PBEsol gives CuInP2S6 (monolayer, structure type CuInP2S6) (uniform polarization reversal at fixed lattice) (remark: not checked against measurements) a switching barrier of 217.45 meV per 10-atom cell.